DFT results

compound & space group & functional & mean distance from the B site to its 5 nearest neighbours [Å] \\
\hline
YInB2N4 & Cm & GGA-PBE & 1.956 \\